Calculated properties

Compound & Space group & System & Method & Calculated band gap [eV] & measured \\
\hline
cubic strontium zirconium trioxide & Pm$\bar{3}$m, #221 & - & HSE06@PBE & 5.24 & - \\
rhombohedral LiICl$_2$ & R$\bar{3}$m, #166 & - & DFT-LDA & 1.38 & - \\
trigonal lanthanum lutetium oxide & P3m1, #156 & under 4 GPa & PBE0@PBE & 6.79 & LaLuO3 (perovskite, Pnma) at ambient pressure: optical gap = 5.6 eV \\
tetragonal ordered Sn$_{0.5}$Ge$_{0.5}$O$_2$ & P$\bar{4}$2$_1$m, #113 & - & DFT-LDA & 0.54 & - \\
h-boron nitride & - & [1$\bar{1}$00] axis strained by +3%, remaining dimensions unchanged & mBJ & 5.15 & unstrained BN (hexagonal, P63/mmc): band gap = 6.4 eV (approximate) \\
monoclinic ordered HgS$_{0.25}$Se$_{0.25}$Te$_{0.5}$ & Pm, #6 & under 1.5 GPa & DFT-LDA & 0.00 & - \\
Pt2SSe3 & P21/m & -0.5% uniaxial strain along [001] & DFT-LDA & 0.00 & - \\
cubic indium monochloride & Pm$\bar{3}$m, #221 & - & r²SCAN & 1.46 & - \\
tetragonal ordered Zr$_{0.25}$Ti$_{0.75}$O$_2$ & P$\bar{4}$m2, #115 & uniaxial strain ε = +1.5% along [110] & PW91 & 2.07 & - \\
beta-trisilicon tetranitride & - & P63 starting geometry & PBE0@PBE & 6.49 & Si3N4 (amorphous): band gap = 5.0 eV (298 K) \\
monoclinic GeSiN$_2$O & P2$_1$, #4 & (100) biaxial strain, ε$_∥$ = +2.25%, ε$_⊥$ = 0 & HSEsol & 4.71 & - \\
hexagonal silicon(IV) oxide & P6$_2$22, #180 & (10$\bar{1}$0) plane strained biaxially by -1.5% & HSE06@PBE & 7.43 & unstrained SiO2 (α-quartz, P3121): band gap = 8.9 eV \\